Simulation summary

gaseous TaCl(OMe), name: chloro(methoxo)tantalum; G0W0@ωB97X-D3(BJ)//ωB97X-D3(BJ) (remark: not checked against measurements; a ground state's spin is unsure; spin-contaminated); binding energy of occupied level 7 counted down from the HOMO, degenerate levels counted once 16.3 eV; binding energy of occupied level 8 counted down from the HOMO, degenerate levels counted once 16.8 eV; binding energy of occupied level 9 counted down from the HOMO, degenerate levels counted once 22.9 eV; binding energy of occupied level 10 counted down from the HOMO, degenerate levels counted once 24.4 eV; binding energy of occupied level 11 counted down from the HOMO, degenerate levels counted once 31.2 eV
hydroxylated (001) surface of monoclinic ZrO₂, with bridging OH at 7.5 nm⁻², etch step *Zr + *OH + HI(g) → *Zr-I + H2O(g) (HI turning OH into H2O), cell area 1.07 nm²; HSE06-D3(BJ)//r2SCAN+rVV10 (remark: not checked against measurements; a barrierless path may exist); energy barrier from the adsorbed reactants to the transition state 0.10 eV; TS energy relative to isolated reactants -0.45 eV; transition-state energy relative to the adsorbed products 0.77 eV; effective barrier (largest energy rise from an earlier to a later state along the pathway, including desorption) 1.11 eV
monoclinic HfO₂, Rh interstitial, most favourable atomic arrangement for each defect charge; DFT-r2SCAN (remark: not checked against measurements); lowest principal elastic dipole moment at charge +1 and EF = Ev (positive sign: defect expands the lattice) 5.8 eV; intermediate principal value of the elastic dipole tensor (positive = expansive) for charge state +1, Fermi level at the VBM 12.0 eV; highest elastic dipole principal value for the defect with charge +1, Fermi level at the top of the valence band (expansion positive) 18.5 eV
YAl₃N₄ (space group Cm), Pd at the Y position, alloy with ordered site occupancies; r2SCAN with HSE06 band edges (remark: less sure for a partly filled d or f shell; the host's gap may be too narrow); transition level ε(+2/+1) measured from the VBM 0.60 eV; transition level ε(+2/+1) measured down from the CBM 3.11 eV; transition level ε(+1/0) measured from the VBM 1.43 eV; donor ionization energy (+1/0) 2.28 eV; acceptor ionization energy (0/-1) 2.05 eV; transition level ε(0/-1) measured down from the CBM 1.66 eV
amorphous InZnO_x (In/Zn = 1/2), O atom (bonded to 3 In and 1 Zn at 2.01 to 2.19 Å), melt-quench model no. 7, without defects; LAK on r2SCAN geometries (remark: such values missed their lab check; a learned potential made the glass; the sign means little, as η is near 1); C_Q (e²qQ/h) of ¹⁷O -1.22 MHz
reaction Ru(CH2CHCH2)2(cod)* + H* → Ru(CH2CHCH2)(cod)* + CH3CHCH2* on Ru(0001) precovered with 10.1 H per nm², 1.59 nm² cell, cod: 1,5-cyclooctadiene; r2SCAN+rVV10//rev-vdW-DF2 (remark: the same calculation in rev-vdW-DF2 missed its lab check on clean surfaces' barriers; the search may have missed a lower arrangement of the layer; only an estimate, as no saddle converged; the clean surface's cell may differ in width); coverage-induced shift of the transition-state energy from its clean-surface value, both relative to the gas phase 0.39 eV
B diffusion along the coincidence interface of Ir(111) with N-terminated TiN(111), matched at 16:13 surface cells, rotated by 13.9°, TiN strained by 0.8% and 0.8%; DFT-r2SCAN (remark: this method missed its lab check; an idealized interface); relative energy of substitutional B, referenced to the most stable B state there 0.00 eV; energy of the B interstitial relative to the lowest-energy B configuration there 0.34 eV
sapphire (Al₂O₃), pair made of C at the Al position and Ge at the Al position, charge 0, atom: Al with 6 O at 1.86 to 2.19 Å and 1 C at 2.10 Å, 2.1 Å from the defect; PBEsol ΔSCF on r2SCAN geometries (remark: such values missed their lab check, which had only other elements); Al 2p core-electron binding energy shift (ΔCEBE) relative to the pristine lattice -0.20 eV
Hf-doped wurtzite Al₀.₇₅Sc₀.₂₅N with Hf on 6.25% of cation sites and charge-compensating vacancies on 2.08% of cation sites, (0001) film biaxially strained by -3%, one Al₃₂Sc₁₂Hf₃N₄₈ SQS, P reversal in 48 f.u., lowest path found, path unconstrained; HSE06 on r2SCAN+rVV10 geometries; calculated Eg (at the transition state) 3.64 eV
reaction HI* + O* → OH* + I* on Al/Cu-terminated θ-CuAl2(101); optB88-vdW//rev-vdW-DF2 (remark: not checked against measurements); energy of reaction with all species adsorbed separately -0.83 eV
TaN (space group Fm-3m), freestanding 0.64 nm (111) film, 5 atomic layers thick, Ta-terminated top and bottom, current in the [10-1] direction at 300 K; RPBE on rescaled r2SCAN geometries (remark: not checked against measurements); Sharvin conductance per unit width 6.05 G₀/nm; specific ballistic conductance Gb/A 0.732 ×10¹⁵ S/m²; bulk-normalized ballistic conductance per area 0.453; conductivity relative to bulk at the same constant relaxation time 0.202
AlN (space group P6₃mc), ordered alloy with Sn substituting for 1 of 8 Al atoms, wurtzite structure, neutral Al₇SnN₈ supercell, space group Cm, uniaxial tension along [0001], all other stress components relaxed; RPBE (remark: not checked against measurements; may be of another magnetic state; the cell distorts with no load, and only one orientation of that was followed; earlier instabilities weren't tested); tensile σ_ideal (first true-stress peak) 24.6 GPa; critical engineering strain εc at peak tensile stress 11.2 %; change in ideal tensile strength relative to the pure host -30.7 %
amorphous In-Ga-Zn oxide (In:Ga:Zn = 2:3:1), O atom (bonded to 1 In, 1 Ga and 1 Zn; 3.78 Å from the defect) at interstitial H (charge -1; as a hydroxyl; nearest metals Ga at 2.5 Å, In at 2.7 Å, In at 2.8 Å, In at 3.0 Å and Ga at 3.0 Å); DFT-r2SCAN (remark: not checked against measurements; a learned potential made the glass; it may ionize in a larger cell; metals trap two of the electrons, and in HSE06 such forms are almost never as stable as charge +1; without the cell's charged background, about 0.2 eV higher per unit of positive charge; with the core hole its sign may differ); O 1s XPS binding energy shift (initial-state approximation) referenced to the mean of all O sites in the defect-free film -0.56 eV; O 1s binding energy shift in the initial-state approximation, relative to the same atom without the defect 0.44 eV
bond-breaking step H₂O* → OH* + H* on oxygen-precovered rhodium (211), 7.5 O nm⁻², supercell area of 1.07 nm²; harmonic transition-state theory on optB88-vdW//rev-vdW-DF2 (remark: the same calculation in rev-vdW-DF2 missed its lab check on clean surfaces' barriers); lg(k_fwd/s⁻¹) at 200 °C 1.8; lg(k_fwd/s⁻¹) at 300 °C 3.6; lg(k_fwd/s⁻¹) at 400 °C 4.9; lg(k_rev/s⁻¹) at 300 °C, site-normalised, unit coverages 5.5; log10 γ (reaction probability per gas-phase collision with the surface, no blocking by the layer, 300 °C) -7.4
PtAl (space group P2₁3), freestanding 1.22 nm (100) film, 10 atomic planes, top and bottom both Al/Pt-terminated, each 0.92 Å from the next Al/Pt layer inward as cut, ordered overlayer of 4.2 F adatoms per nm² on the upper surface; RPBE on rescaled r2SCAN geometries (remark: not checked against measurements); adsorption energy per F atom relative to ½ F₂ (negative = bound, no ZPE) -3.76 eV
cation-codoped polar orthorhombic Hf₀.₅Zr₀.₅O₂ containing Y (9.38% of cation sites) and V (9.38% of cation sites), at zero stress, single quasirandom Hf₁₃Zr₁₃Y₃V₃O₆₄ supercell without domain walls, tensor axes: 1 long axis, 3 along P (P = 0 in fluorite); DFT (LDA) (remark: not checked against measurements); elastic stiffness C11 318 GPa; elastic stiffness C22 360 GPa; elastic stiffness C33 364 GPa; elastic stiffness C23 134 GPa; elastic stiffness C13 110 GPa; elastic stiffness C12 126 GPa